Computed values

Q: What does r2SCAN+rVV10 give for CsSO3F (P21/c)?
A: The net spin moment is 0.00 μ_B/atom.

Task: estimate the r2SCAN meta-GGA result for magnesium zinc sulfide (MgZnS2) (P-4m2).
Answer: net spin moment 0.00 μ_B/atom

Q: What does r2SCAN meta-GGA give for intermetallic MoNi9Ga2 (P4/mmm)?
A: The net spin moment is 0.00 μ_B/atom.

Task: estimate the r2SCAN meta-GGA result for magnesium mercury selenide (MgHgSe2) (Pmn21).
Answer: net spin moment 0.00 μ_B/atom

Task: estimate the r2SCAN meta-GGA result for calcium aluminum silicide (Ca3AlSi3) (Imm2).
Answer: net spin moment 0.00 μ_B/atom

Q: What does r2SCAN meta-GGA give for intermetallic SrNi4Sn2 (I4/mcm)?
A: The net spin moment is 0.00 μ_B/atom.

Task: estimate the r2SCAN meta-GGA result for Ca2SnO4 (Pbam).
Answer: net spin moment 0.00 μ_B/atom

Q: What does r2SCAN meta-GGA give for C40 TaSi2?
A: The net spin moment is 0.00 μ_B/atom.

Q: What does r2SCAN meta-GGA give for strontium magnesium antimonide (SrMg5Sb4) (P-3m1)?
A: The net spin moment is 0.00 μ_B/atom.

Task: estimate the r2SCAN meta-GGA result for intermetallic YMgGa (P-62m).
Answer: net spin moment 0.00 μ_B/atom

Task: estimate the r2SCAN meta-GGA result for La3Ni6Zn5 (Immm).
Answer: net spin moment 0.00 μ_B/atom

Task: estimate the r2SCAN meta-GGA result for β-MoGe2.
Answer: net spin moment 0.00 μ_B/atom

Q: What does r2SCAN meta-GGA give for cubic InN?
A: The net spin moment is 0.00 μ_B/atom.

Q: What does r2SCAN+rVV10 give for rhombohedral Sb?
A: The net spin moment is 0.00 μ_B/atom.

Task: estimate the r2SCAN meta-GGA result for HfZr5C5 (Cm).
Answer: net spin moment 0.00 μ_B/atom

Q: What does r2SCAN meta-GGA give for manganese germanide (MnGe2) (I4/mcm)?
A: The net spin moment is 0.00 μ_B/atom.